r2SCAN+rVV10 gives the (001) face of NiTi martensite (t_film = 13.9 Å) (remark: doubtful: it includes the strain energy of another functional's geometry) a surface energy of 2.11 J m⁻².
LDA gives the (11-20) face of BaIrGa₂ [R-3m] (t_film = 8.6 Å) (remark: doubtful: it includes the strain energy of another functional's geometry) a surface energy of 1.16 J m⁻².